DFT results

a-Ti₃₅Si₂₂N₄₃, without spin polarization, covalent radii sum plus 0.45 Å tolerance for neighbours by DFT (r2SCAN) (remark: a learned potential made the glass) -> partial coordination number of Si around N 1.03, partial coordination number of Ti around N 3.28, partial coordination number of N around Si 1.99, mean number of Si nearest neighbors per Si atom 1.21, partial coordination number of Ti around Si 4.06, partial coordination number of N around Ti 4.10